Simulation summary

Electrons in LiNO3·3H2O [Cmcm] was studied in r²SCAN+SOC, where its Seebeck coefficient α for a doping density of 1e+18/cm³ at 300 K equals -645 uV/K, its Seebeck coefficient α for a doping density of 1e+19/cm³ at 300 K equals -447 uV/K, its Seebeck coefficient α for a doping density of 1e+20/cm³ at 300 K equals -254 uV/K and its Seebeck coefficient α for a doping density of 1e+21/cm³ at 300 K equals -89 uV/K. Within r²SCAN+SOC, electrons in BaCeO3 [Imma] (remark: The electrons are so heavy that they may hop rather than move in bands, which the calculation assumes) is found to have a Seebeck coefficient α for a doping density of 1e+18/cm³ at 300 K of -841 uV/K, a Seebeck coefficient α for a doping density of 1e+19/cm³ at 300 K of -644 uV/K, a Seebeck coefficient α for a doping density of 1e+20/cm³ at 300 K of -445 uV/K and a Seebeck coefficient α for a doping density of 1e+21/cm³ at 300 K of -247 uV/K. Within r²SCAN+SOC, electrons in K2ZnH4 [Pnma] is found to have a Seebeck coefficient α for a doping density of 1e+18/cm³ at 300 K of -583 uV/K, a Seebeck coefficient α for a doping density of 1e+19/cm³ at 300 K of -386 uV/K, a Seebeck coefficient α for a doping density of 1e+20/cm³ at 300 K of -202 uV/K and a Seebeck coefficient α for a doping density of 1e+21/cm³ at 300 K of -56 uV/K. Within HSE06+SOC, holes in alpha-BaZn2As2 is found to have a Seebeck coefficient α for a doping density of 1e+18/cm³ at 300 K of 362 uV/K, a Seebeck coefficient α for a doping density of 1e+19/cm³ at 300 K of 183 uV/K, a Seebeck coefficient α for a doping density of 1e+20/cm³ at 300 K of 75 uV/K and a Seebeck coefficient α for a doping density of 1e+21/cm³ at 300 K of 25 uV/K. Electrons in Cd2BeO3 [Cmc21] was studied in r²SCAN+SOC, where its Seebeck coefficient α for a doping density of 1e+18/cm³ at 300 K equals -321 uV/K, its Seebeck coefficient α for a doping density of 1e+19/cm³ at 300 K equals -142 uV/K and its Seebeck coefficient α for a doping density of 1e+20/cm³ at 300 K equals -39 uV/K. Within r²SCAN+SOC, holes in Sr3W2O9 [R-3c] is found to have a Seebeck coefficient α for a doping density of 1e+18/cm³ at 300 K of 636 uV/K, a Seebeck coefficient α for a doping density of 1e+19/cm³ at 300 K of 438 uV/K, a Seebeck coefficient α for a doping density of 1e+20/cm³ at 300 K of 246 uV/K and a Seebeck coefficient α for a doping density of 1e+21/cm³ at 300 K of 74 uV/K. Electrons in Al(OH)2Cl·2H2O [C2/c] was studied in HSE06+SOC, where its Seebeck coefficient α for a doping density of 1e+18/cm³ at 300 K equals -400 uV/K, its Seebeck coefficient α for a doping density of 1e+19/cm³ at 300 K equals -210 uV/K and its Seebeck coefficient α for a doping density of 1e+20/cm³ at 300 K equals -67 uV/K. Electrons in GeSi3O8 [P3221] was studied in HSE06+SOC, where its Seebeck coefficient α for a doping density of 1e+18/cm³ at 300 K equals -412 uV/K, its Seebeck coefficient α for a doping density of 1e+19/cm³ at 300 K equals -220 uV/K and its Seebeck coefficient α for a doping density of 1e+20/cm³ at 300 K equals -72 uV/K. Holes in BaSr5O6 [C2/m] was studied in r²SCAN+SOC, where its Seebeck coefficient α for a doping density of 1e+18/cm³ at 300 K equals 708 uV/K, its Seebeck coefficient α for a doping density of 1e+19/cm³ at 300 K equals 510 uV/K, its Seebeck coefficient α for a doping density of 1e+20/cm³ at 300 K equals 313 uV/K and its Seebeck coefficient α for a doping density of 1e+21/cm³ at 300 K equals 133 uV/K. Within r²SCAN+SOC, holes in HgCdSe2 [Pmn21] (remark: The undoped crystal's own electrons and holes change the coefficient by 10 μV/K or more up to 10¹⁸ per cm³ at 300 K, up to 10¹⁹ at 600 K and up to 10²⁰ at 900 K, and the second set's often at heavier doping and lower temperature too. Those values, of which some even have their sign reversed, hang on the gap, and on giving electrons and holes the same relaxation time. r2SCAN usually makes a gap too narrow. HSE06 gives these bands a gap of 0.56 eV) is found to have a Seebeck coefficient α for a doping density of 1e+18/cm³ at 300 K of 195 uV/K, a Seebeck coefficient α for a doping density of 1e+19/cm³ at 300 K of 268 uV/K, a Seebeck coefficient α for a doping density of 1e+20/cm³ at 300 K of 128 uV/K and a Seebeck coefficient α for a doping density of 1e+21/cm³ at 300 K of 48 uV/K. Holes in Ag3AsO4 [P-43n] was studied in r²SCAN+SOC (remark: The undoped crystal's own electrons and holes change the coefficient by 10 μV/K or more up to 10²⁰ per cm³ at 300 K, up to 10²⁰ at 600 K and up to 10²¹ at 900 K, and the second set's often at heavier doping and lower temperature too. Those values, of which some even have their sign reversed, hang on the gap, and on giving electrons and holes the same relaxation time. r2SCAN usually makes a gap too narrow. HSE06 gives these bands a gap of 1.23 eV), where its Seebeck coefficient α for a doping density of 1e+18/cm³ at 300 K equals -85 uV/K, its Seebeck coefficient α for a doping density of 1e+19/cm³ at 300 K equals 46 uV/K, its Seebeck coefficient α for a doping density of 1e+20/cm³ at 300 K equals 262 uV/K and its Seebeck coefficient α for a doping density of 1e+21/cm³ at 300 K equals 111 uV/K. Electrons in HfGeO4 [I41/a] was studied in HSE06+SOC, where its Seebeck coefficient α for a doping density of 1e+18/cm³ at 300 K equals -604 uV/K, its Seebeck coefficient α for a doping density of 1e+19/cm³ at 300 K equals -406 uV/K, its Seebeck coefficient α for a doping density of 1e+20/cm³ at 300 K equals -216 uV/K and its Seebeck coefficient α for a doping density of 1e+21/cm³ at 300 K equals -74 uV/K. Within r²SCAN+SOC, electrons in K2TiHF7 [P21/m] (remark: The electrons are so heavy that they may hop rather than move in bands, which the calculation assumes) is found to have a Seebeck coefficient α for a doping density of 1e+18/cm³ at 300 K of -896 uV/K, a Seebeck coefficient α for a doping density of 1e+19/cm³ at 300 K of -698 uV/K, a Seebeck coefficient α for a doping density of 1e+20/cm³ at 300 K of -499 uV/K and a Seebeck coefficient α for a doping density of 1e+21/cm³ at 300 K of -300 uV/K. Within HSE06+SOC, holes in AgMg2F5 [Cmcm] is found to have a Seebeck coefficient α for a doping density of 1e+18/cm³ at 300 K of 742 uV/K, a Seebeck coefficient α for a doping density of 1e+19/cm³ at 300 K of 543 uV/K, a Seebeck coefficient α for a doping density of 1e+20/cm³ at 300 K of 345 uV/K and a Seebeck coefficient α for a doping density of 1e+21/cm³ at 300 K of 152 uV/K. Within HSE06+SOC, holes in HgMoO4 [C2/c] is found to have a Seebeck coefficient α for a doping density of 1e+18/cm³ at 300 K of 611 uV/K, a Seebeck coefficient α for a doping density of 1e+19/cm³ at 300 K of 414 uV/K, a Seebeck coefficient α for a doping density of 1e+20/cm³ at 300 K of 226 uV/K and a Seebeck coefficient α for a doping density of 1e+21/cm³ at 300 K of 82 uV/K. Within HSE06+SOC, electrons in Ruddlesden-Popper Ba2SnO4 is found to have a Seebeck coefficient α for a doping density of 1e+18/cm³ at 300 K of -368 uV/K, a Seebeck coefficient α for a doping density of 1e+19/cm³ at 300 K of -181 uV/K and a Seebeck coefficient α for a doping density of 1e+20/cm³ at 300 K of -53 uV/K.